{"formula": "BeZn3O4", "sg": "Pmn21", "case": "(010) surface plane", "xc": "r2SCAN", "surface energy [J m-2]": 1.15}
{"formula": "Pt3Sm3Ca2", "sg": "P63/mcm", "case": "(10-11) surface plane", "xc": "r2SCAN", "surface energy [J m-2]": 0.85}
{"formula": "WTi4Ge5Sb5", "sg": "Fmmm", "case": "(115) surface plane", "xc": "r2SCAN", "surface energy [J m-2]": 0.88}
{"formula": "AlRuFe2Sc2", "sg": "Cmcm", "case": "(001) surface plane", "xc": "r2SCAN", "surface energy [J m-2]": 2.02}
{"formula": "SnAgKTe2", "sg": "Pnma", "case": "(100) surface plane", "xc": "r2SCAN+rVV10", "surface energy [J m-2]": 0.31}
{"formula": "Co2ScGe", "sg": "Fm-3m", "case": "(331) surface plane", "xc": "r2SCAN", "surface energy [J m-2]": 1.86}
{"formula": "Sn4In7Zn4MoSb16", "sg": "P-4", "case": "(110) surface plane", "xc": "r2SCAN+rVV10", "surface energy [J m-2]": 0.66}
{"formula": "Be4Cu6ThY", "sg": "P6/mmm", "case": "(11-24) surface plane", "xc": "r2SCAN", "surface energy [J m-2]": 1.72}
{"formula": "Ba3Sn2RuO9", "sg": "P4/mmm", "case": "(113) surface", "xc": "r2SCAN", "surface energy [J m-2]": 1.19}
{"formula": "YTe3", "sg": "Cmcm", "case": "(010) surface plane", "xc": "r2SCAN+rVV10", "surface energy [J m-2]": 0.18}
{"formula": "AgHF2", "sg": "I4/mcm", "case": "(001) surface", "xc": "r2SCAN", "remark": "may be polar", "surface energy [J m-2]": 1.03}
{"formula": "Ni2NbTa3", "sg": "Fmm2", "case": "(010) surface plane, without spin polarization", "xc": "r2SCAN", "surface energy [J m-2]": 2.83}
{"formula": "Pt6RhGe", "sg": "Cmcm", "case": "(131) surface plane", "xc": "r2SCAN", "surface energy [J m-2]": 1.75}
{"formula": "InZn4Li7Si4S16", "sg": "P2", "case": "(111) surface plane", "xc": "r2SCAN", "remark": "perhaps lowered by a distortion", "surface energy [J m-2]": 0.29}
{"formula": "Al2NbTi", "sg": "I4/mmm", "case": "(112) surface plane", "xc": "r2SCAN", "surface energy [J m-2]": 1.95}
{"formula": "ScAg6LuSb4S12", "sg": "R3", "case": "(01-12) surface plane", "xc": "r2SCAN+rVV10", "remark": "perhaps lowered by a distortion", "surface energy [J m-2]": 0.41}
{"formula": "Ag7RhP8N16", "sg": "P2", "case": "(11-1) surface", "xc": "r2SCAN", "remark": "may be polar", "surface energy [J m-2]": 1.32}
{"formula": "Sn3O4", "sg": "P21/c", "case": "(100) surface plane", "xc": "r2SCAN", "surface energy [J m-2]": 0.08}
{"formula": "CO4SF2", "sg": "P-421m", "case": "(201) surface plane", "xc": "r2SCAN+rVV10", "surface energy [J m-2]": 0.12}
{"formula": "CoAlGeO5", "sg": "Cc", "case": "(001) surface, no spin", "xc": "r2SCAN", "remark": "may be polar", "surface energy [J m-2]": 1.81}
{"formula": "Si6O11S2", "sg": "C2", "case": "(001) surface plane", "xc": "r2SCAN", "remark": "may be polar", "surface energy [J m-2]": 0.75}
{"formula": "Ti5O7", "sg": "C2/m", "case": "(20-3) surface plane", "xc": "r2SCAN", "surface energy [J m-2]": 1.00}
{"formula": "HfCa6O8", "sg": "Fm-3m", "case": "(100) surface plane", "xc": "r2SCAN", "surface energy [J m-2]": 0.84}
{"formula": "orthorhombic BeSiN2", "sg": "Pna21", "case": "(120) surface plane", "xc": "r2SCAN", "surface energy [J m-2]": 2.50}